DFT results

Within LDA, polar orthorhombic (Pca21) ZrO2 with Ti on 12.5% of the cation sites (clamped to the polar phase's (001) plane at +2% biaxial strain, in its own lowest orientation, one quasi-random Zr28Ti4O64 cell) (remark: not checked against measurements) is found to have an energy difference from the polar Pca2_1 film, E − E_film(Pca2_1) of -11.0 meV per formula unit.
Within DD-r2SCAN, Mg on Hf's site next to a vacancy of O in HfZrO4 (Pc) (on the O site with 2 Hf + 1 Zr neighbours at a mean 2.11 Å, net spin 1 μB at charge +1 and 0 μB at charge 0) (remark: one charge is never the lowest (negative U); the host also self-traps holes; from an extrapolated curve; such barriers missed their lab check, and real ones can be far lower) is found to have a ΔEb for hole capture, q = 0 (classical, from potential energy curves along the configuration coordinate) of 0.01 eV and a Marcus barrier for hole capture in charge state 0 of 0.01 eV.
Within RPBE on rescaled r2SCAN geometries, interstitial F in Nb (Im-3m) (most stable site, F next to 6 Nb, F taken from F2 gas) (remark: not checked against measurements) is found to have a solution energy without ZPE correction of -1.40 eV and an E_sol incl. r2SCAN ZPE of -1.37 eV.
AlH3(N(CH3)3) adsorbed on Al-terminated γ-TiAl(110) precovered with 3.7 CH3CH(CH3)O per nm² (slab area 1.37 × 10⁻¹⁴ cm² per cell) was studied in rev-vdW-DF2 (remark: the layer rearranges into a higher form than its reference, and a lower one may exist; it may split as it lands; the search may have missed a lower arrangement of the layer), where its shortest Al(adsorbate)–Al(surface) bond length equals 2.64 Å, its shortest adsorbate-to-substrate Al–Ti bond distance equals 2.90 Å, its shortest adsorbate-to-substrate H–Al bond distance equals 1.76 Å, its r(Al–N) within the adsorbate equals 2.29 Å, its r(C–N) within the adsorbate equals 1.47 Å and its longest Al-H bond length in the adsorbate equals 1.78 Å.